{"formula": "PtSe2", "case": "sheet, two layers, parallel, Se over a deeper Se", "xc": "LDA", "ionization energy [eV]": 4.94}
{"formula": "indium monosulfide", "case": "ultrathin sheet, two monolayers stacked with a 180° twist, sulfur over hollow sites", "xc": "revPBE+D3(BJ)", "ionization energy [eV]": 6.00}
{"formula": "WS2", "case": "sheet, two layers, turned 180°, S over W", "xc": "PBE+D3(BJ)", "ionization energy [eV]": 5.27}
{"formula": "BiInSeTe2", "case": "ultrathin sheet, bilayer, parallel stacking, Te over In", "xc": "LDA", "remark": "doubtful", "ionization energy [eV]": 5.60}
{"formula": "Sb2Se2Te", "case": "ultrathin sheet", "xc": "PBE+D3(BJ)", "ionization energy [eV]": 5.41}
{"formula": "tin(IV) sulfide", "case": "ultrathin sheet, 180°-twisted bilayer, S-on-S stacking", "xc": "HSE06@PBE", "ionization energy [eV]": 7.30}
{"formula": "molybdenum ditelluride", "case": "ultrathin sheet, bilayer, 0° twist, Te at the hollow site", "xc": "rev-vdW-DF2", "remark": "doubtful", "ionization energy [eV]": 5.02}
{"formula": "ordered GaSe0.5S0.5", "case": "ultrathin sheet, two monolayers stacked with a 180° twist, sulfur over hollow sites", "xc": "PBE+D3(BJ)", "remark": "doubtful", "ionization energy [eV]": 5.43}
{"formula": "AsSbSe2Te", "case": "ultrathin sheet, 2L, θ = 180°, Se atop As", "xc": "PBE+D3", "remark": "doubtful", "ionization energy [eV]": 5.09}
{"formula": "gallium(II) selenide", "case": "ultrathin sheet", "xc": "LDA", "ionization energy [eV]": 6.06}
{"formula": "germanium carbide", "case": "ultrathin sheet, bilayer, parallel stacking, C over C", "xc": "SCAN", "ionization energy [eV]": 4.87}
{"formula": "bismuth(III) telluride", "case": "ultrathin sheet, 180°-twisted bilayer, Te-on-Te stacking", "xc": "HSE06", "ionization energy [eV]": 5.46}
{"formula": "platinum(IV) sulfide", "case": "ultrathin sheet, parallel-stacked bilayer with S directly above non-interfacial S", "xc": "r2SCAN+D3(BJ)+SOC", "ionization energy [eV]": 6.01}
{"formula": "MoSe2", "case": "sheet, two layers, turned 180°, Se over Se", "xc": "HSE06", "ionization energy [eV]": 5.73}
{"formula": "MoS2", "case": "sheet", "xc": "LDA", "ionization energy [eV]": 6.04}
{"formula": "BiSbSeTe2", "case": "ultrathin sheet, 2L, θ = 180°, Te atop Sb", "xc": "r2SCAN+rVV10", "remark": "doubtful", "ionization energy [eV]": 5.11}